DFT results

| Formula | Space group | Case | Method | Vacuum work function [eV] |
|---|---|---|---|---|
| LaRh2Si2(103) | I4/mmm | - | DFT-r2SCAN | 3.66 |
| IrPtSi(210) | Pnma | - | DFT-r2SCAN | 5.17 |
| Au10Ba5Cs2Sn2(0001) | R-3m | - | DFT-PBE | 1.64 |
| La3Ga | Pm-3m | (111) surface | DFT-PBE | 2.99 |
| CaGe2Sc(001) | P2_1/m | - | DFT-r2SCAN | 2.39 |
| InLu(111) | P4/mmm | - | DFT-PBE | 3.33 |
| LaN2Th(021) | Pmmn | - | DFT-r2SCAN | 2.32 |
| Al12Mn(111) | Im-3 | - | DFT-r2SCAN | 4.26 |